Compound & Case & Theory & Remark & d(Ti–Cl) at the TS (bond cleaved) [Å] & Lower bound on the magnitude of the imaginary frequency at the transition state [cm-1] \\
\hline
clean (111) surface of Rh & reaction TiCl3* → TiCl2* + Cl* (further dissociation; following TiCl4 → TiCl3* + Cl*; the grafted Ti is bonded to three Rh of the surface), 0.99 nm² cell & r2SCAN+rVV10 & r2SCAN+rVV10's magnetism here may be an artefact & 2.74 & 45 \\
clean (110) surface of Mo & reaction TiCl3* → TiCl2* + Cl* (further dissociation; following TiCl4 → TiCl3* + Cl*; the grafted Ti is bonded to three Mo of the surface), 1.12 nm² cell & r2SCAN+rVV10 & - & 2.97 & 47 \\